At the r²SCAN on r²SCAN+rVV10 geometries level, a Hf atom (in C12H15HfO; bonded to O and 10 C, and to O of the surface) of the adsorbed product of the step O-Hf(MeCp)2(OMe)* + H2O → O-Hf(MeCp)2(OH)* + MeOH (earlier: Hf(MeCp)2Me(OMe) binds at O-H and loses Me as CH4) on hydroxyl-covered monoclinic HfO2(-111) with OH densities of 2.3 nm⁻² (terminal) and 2.3 nm⁻² (bridging) (θ = 0.76 nm⁻²) (remark: the product may have lower forms) shows a Bader atomic charge q(Hf) in the electronic ground state of 2.31 e, a Bader charge on core-ionised Hf, counting the hole's positive charge of 2.27 e and an increase in the adsorbate's Bader electron population with the core hole (an overestimate of the charge transfer) of 0.27.